ordered Mg₀.₅Cd₀.₂₅Zn₀.₂₅Te [Pmm2]
functional: TASK
average electron effective mass: 0.21 m0

SrCaAlNbO₆ [F4̄3m]
functional: TM
average electron effective mass: 0.87 m0

ZrOsIrAl [F-43m]
functional: MGGAC
remark: doubtful
average electron effective mass: 0.46 m0

SnZn₄S₅ [Imm2]
functional: r2SCAN
average electron effective mass: 0.70 m0

Cd₄Mg₂Se₃STe₂ [C2]
functional: GLLB-SC
average electron effective mass: 0.15 m0

ordered Mg₀.₂Cd₀.₂Zn₀.₆Te [R3m]
functional: BLYP
average electron effective mass: 0.07 m0

BaMgOS [P6₃mc]
functional: PBEsol+D3(BJ)
average electron effective mass: 0.30 m0

ordered Li₃Sb₀.₅As₀.₅ [P4/nmm], superlattice period 2 + 2
functional: WC
remark: doubtful
average electron effective mass: 0.38 m0